Simulation summary

* Rh3MgB in C2, no. 5, substitutional Cu on the Mg site, substitution level 1/6: optB86b-vdW (remark: doubtful: it includes the strain energy of another functional's geometry) substitution energy 1.29 eV
* zinc silicate phase II, substitutional C on the Si site, substitution level 1/8: HISS computed widest gap in the density of states around EF 5.636 eV, computed electronic gap between occupied and empty levels 5.636 eV [experimental value: undoped Zn2SiO4 (willemite, R-3): band gap 5.4 eV]
* InAl3P3As in Cm, (010) surface, 7.9 Å film: r2SCAN+D3(BJ)-ATM ionization energy 5.80 eV
* AlPd9Zr2 in P4/mmm, no. 123, substitutional Ta on the Zr site, substitution level 1/4: HSE06 hybrid DFT electronic DOS in a window of about ±0.4 eV centered on the Fermi energy 0.095 states/eV per atom